Computed values

At the optB88-vdW level, Ta2CN in #187 shows a lowest optical phonon at the zone centre (negative if imaginary) of 123.5 cm⁻¹.

According to PBE, a 2D slab of GaS (+0.5% in-plane uniaxial strain perpendicular to the shortest lattice vector) has a lowest optical phonon at the zone centre (negative if imaginary) of 67.65 cm⁻¹.

At the PET-OMAD-S (machine-learned potential) level, Cd2HgS2Se in #156 (-0.8% biaxial strain parallel to (0001)) shows a lowest optical phonon at the zone centre (negative if imaginary) of 23.99 cm⁻¹.

According to r2SCAN, Mg2SnSiO6 in #146 has a lowest optical phonon at the zone centre (negative if imaginary) of 203.4 cm⁻¹.

At the rigid-ion Morse (force field) level, NiO in #131 (uniaxial [100] strain of -1%) shows a lowest optical phonon at the zone centre (negative if imaginary) of 95.03 cm⁻¹.

At the PBEsol level, LiInO2 in #194 shows a lowest optical phonon at the zone centre (negative if imaginary) of -125.6 cm⁻¹.

According to r2SCAN, MgSnN2 in #160 has a lowest optical phonon at the zone centre (negative if imaginary) of 133.3 cm⁻¹.

At the PBE+D3(BJ) level, a 2D slab of InGaS2 (in the unit cell of InGaSe2) shows a lowest optical phonon at the zone centre (negative if imaginary) of 52.87 cm⁻¹.

At the PET-OMAD-S (machine-learned potential) level, hcp Mg (+1% biaxial strain parallel to (0001)) shows a lowest optical phonon at the zone centre (negative if imaginary) of 128.2 cm⁻¹.

At the PBE+D3(BJ) level, HfO2 in #137 shows a lowest optical phonon at the zone centre (negative if imaginary) of 60.84 cm⁻¹ and a mean electronic relative permittivity of 5.085. As measured, HfO2 (phase not stated) has an electronic permittivity of 4 (from refractive index squared).

At the EAM (force field) level, AgNiAl in R3m (remark: doubtful: it relaxed to a cell whose proportions differ from the given one's by over 8%) shows a lowest optical phonon at the zone centre (negative if imaginary) of 79.68 cm⁻¹.

At the r2SCAN level, Cs2SnBr6 in #225 shows a lowest optical phonon at the zone centre (negative if imaginary) of 32.67 cm⁻¹.

According to PBE+D3(BJ), AgBiPI in #160 has a lowest optical phonon at the zone centre (negative if imaginary) of 57.25 cm⁻¹.

According to MS2, RbCl in #194 has a lowest optical phonon at the zone centre (negative if imaginary) of 42.24 cm⁻¹.

At the MACE-MPA-0 (machine-learned potential) level, MgCd2PAs in P3m1 (+3.6% uniaxial strain along [11-20]) shows a lowest optical phonon at the zone centre (negative if imaginary) of 19.95 cm⁻¹.

According to PBE, hcp Al in P63/mmc (-2.4% biaxial strain in the (0001) plane) has a lowest optical phonon at the zone centre (negative if imaginary) of 131.9 cm⁻¹.